Mo3 Ta3 V2 in #71, (010) surface plane, 4.5-Å-thick slab by SevenNet-0 (machine-learned potential) -> surface formation energy 2.40 J/m2
As4 Si1 Sn1 Zn2 in #121, (100) surface plane, 8.5-Å-thick slab by PET-OMat-S (machine-learned potential) -> surface formation energy 0.67 J/m2
In1 Pt2 Sc3 in #123, (101) surface plane, 12.6-Å-thick slab by HISS (remark: doubtful: it includes the strain energy of another functional's geometry) -> surface formation energy 1.50 J/m2
chalcopyrite ZnSnN2, (110) surface plane, 6.7-Å-thick slab by PET-OMat-S+D3(BJ) (machine-learned potential) -> surface formation energy 1.79 J/m2
Ru3Co in P63/mmc, (0001) surface, 8.3 Å film by r²SCAN (remark: doubtful: it includes the strain energy of another functional's geometry) -> surface formation energy 2.70 J/m2
Cs1 Cu5 Se3 in #51, (100) surface plane, 9.9-Å-thick slab by vdW-DF2 (remark: doubtful: it includes the strain energy of another functional's geometry) -> surface formation energy 0.38 J/m2
Ca1 O2 in #71, (001) surface plane, 11.4-Å-thick slab by HSE06 -> surface formation energy 0.73 J/m2
Ag2 As1 Na1 O4 in #121, (100) surface plane, 12.3-Å-thick slab by r2SCAN+D3(BJ)-ATM -> surface formation energy 0.84 J/m2
Cu1 La3 Pt1 in #12, (010) surface plane, 4.0-Å-thick slab by PBEsol -> surface formation energy 0.96 J/m2
Bi1 Cu1 S3 Sr1 in #11, (001) surface plane, 8.4-Å-thick slab by r²SCAN -> surface formation energy 0.34 J/m2
Au1 La4 Ru1 in #15, (100) surface plane, 8.3-Å-thick slab by PBEsol -> surface formation energy 0.92 J/m2
Ag1 Au2 Zn4 in #166, (10-11) surface plane, 3.7-Å-thick slab by r²SCAN -> surface formation energy 0.96 J/m2